DFT results

When tetragonal ZnLa$_8$ (#139) is calculated with HSE06, the N(E) within ~0.2 eV of E$_F$ is 1.156 states/eV per atom.
We ran HSE06 on the (10-10) face of hexagonal AlLa$_6$Sb$_2$ (#189) (14.7 Å film) and found that its N(E) within ~0.2 eV of E$_F$ is 1.099 states/eV per atom.
We ran HSE06 on the (001) face of triclinic Ni$_2$SeTe$_2$ (#2) (9.9 Å film) and found that its N(E) within ~0.2 eV of E$_F$ is 0.367 states/eV per atom.
When the (11-20) face of hexagonal ScCaB$_4$ (#191) (4.8 Å film) is calculated with LDA, the N(E) within ~0.2 eV of E$_F$ is 0.831 states/eV per atom.
We ran rMS-RPBEl on the (100) surface of BaMnRuP2 (I-4m2) (3.9 Å film) and found that its N(E) within ~0.2 eV of E$_F$ is 0.528 states/eV per atom, its spin polarization ratio near the Fermi energy is 24.84 % and its maximum local spin moment is 3.489 Bohr magnetons.
We ran rev-vdW-DF2 on rhombohedral TcAg$_2$I$_6$ (#148) and found that its N(E) within ~0.2 eV of E$_F$ is 1.008 states/eV per atom.
When the (11-20) face of trigonal Ga$_2$Cu$_2$ScCa (#164) (6.4 Å film) is calculated with TASK, the N(E) within ~0.2 eV of E$_F$ is 0.556 states/eV per atom.
We ran PBEsol on a thin (100)-oriented layer of RhFe$_5$ (about 13 Å thick, with Os for the outermost Fe) and found that its N(E) within ~0.2 eV of E$_F$ is 1.052 states/eV per atom, its spin polarization ratio near the Fermi energy is 4.61 % and its maximum local spin moment is 2.606 Bohr magnetons.